Computed values

Calculations on gaseous Sc(OH)(OEt)2 (name: diethoxo(hydroxo)scandium) with ωB97X-D3(BJ) yield a stockholder (Hirshfeld) charge on Sc of 0.82 e, a total Hirshfeld charge on the hydroxido ligand of -0.29 e and a net Hirshfeld charge of each ethoxy ligand of -0.26 e.
Calculations on a Zn atom (with a share of the trapped electrons; neighbours O at 1.93, 1.98 and 2.05 Å; nearest metal In at 2.63 Å; 2.48 Å from the defect) at interstitial H (charge -1; as a hydroxyl; nearest metals Zn at 2.5 Å, Zn at 2.5 Å, In at 2.6 Å, In at 2.9 Å and In at 3.1 Å) in amorphous In-Zn oxide (In:Zn = 1:1) with r2SCAN (remark: not checked against measurements; a learned potential made the glass; it may ionize in a larger cell; metals trap two of the electrons, and in HSE06 such forms are almost never as stable as charge +1; includes a lasting rearrangement of the glass; without the cell's charged background, about 0.2 eV higher per unit of positive charge; with the core hole its sign may differ) yield an initial-state ΔBE(Zn 1s) vs. the Zn mean in the defect-free film of 0.60 eV and an initial-state chemical shift of the Zn 1s XPS binding energy from the same atom's defect-free value of 0.83 eV.
With PBEsol, we obtain for the band of the Hf-Cl stretch of Cl bonded to Hf (one mode per cell) at the reacting site before the step HfCl3* → HfCl2* + Cl* (earlier: HfCl4 dissociates at its bond to Cl) on bare monoclinic ZrO2(-111) (1.3 nm² cell) (remark: such values missed their lab check in r2SCAN+rVV10) a wave number (harmonic) of 388 1/cm.
Calculations on gaseous PI (name: phosphorus monoiodide) with G0W0@ωB97X-D3(BJ)//ωB97X-D3(BJ) (remark: not checked against measurements) yield a BE of occupied level 1 (levels counted from the highest, degeneracies grouped) of 9.0 eV, a BE of occupied level 2 (levels counted from the highest, degeneracies grouped) of 10.6 eV, a BE of occupied level 3 (levels counted from the highest, degeneracies grouped) of 11.4 eV, a BE of occupied level 4 (levels counted from the highest, degeneracies grouped) of 11.5 eV, a BE of occupied level 5 (levels counted from the highest, degeneracies grouped) of 12.0 eV and a BE of occupied level 6 (levels counted from the highest, degeneracies grouped) of 16.7 eV.
With RPBE//rev-vdW-DF2, we obtain for dissociation of adsorbed SiH3CH3 into adsorbed CH3 and SiH3 on the Si-terminated (112) surface of tetragonal MoSi2 carrying 8.1 Cl atoms per nm² (1.24 nm² surface supercell) (remark: the surface itself rearranges; the layer rearranges into a higher form than its reference, and a lower one may exist; the layer has a lower arrangement that the search missed; may include a further rebuilding of the surface) a reverse barrier height, Eb,rev, from products at infinite separation on the surface of 2.03 eV.
With rev-vdW-DF2//r²SCAN+rVV10, we obtain for the reaction Ga(C2H5)3(g) → Ga(C2H5)2* + C2H5* (dissociative adsorption; Ga(C2H5)2 goes to the Ge rest atom and C2H5 to the Ge adatom) at an adatom and the nearest rest atom (bare Ge and bare Ge) on clean Ge(111)-(2×2) adatom reconstruction (surface cell area 1.66 nm²) (remark: not checked against measurements) an E_ads of the unreacted molecule (negative = bound) of -1.02 eV and a reaction energy relative to the separated reactants of -1.38 eV.
With r2SCAN, we obtain for a Zn atom (bonded to 4 O; 3.98 Å from the defect) at an O vacancy (charge 0; the missing O was bonded to 1 Ga and 3 Zn; nearest metals Ga at 1.4 Å, Zn at 1.7 Å, Zn at 1.8 Å, Zn at 2.5 Å and Zn at 3.5 Å) in amorphous mixed oxide of indium, gallium and zinc in the atomic proportions 1:3:6 (remark: such values missed their lab check; a learned potential made the glass) a C_Q (e²qQ/h) of ⁶⁷Zn of 13.4 MHz and an asymmetry parameter of the nuclear quadrupole interaction of 0.59.
Calculations on an aluminum interstitial defect in diamond cubic silicon (q = +2, point group Td) with RPBE at r²SCAN's lattice yield an average distance between the defect Al and its 4 neighbouring Si atoms in a supercell of 64 lattice sites sampled at a single k-point of 2.485 Å.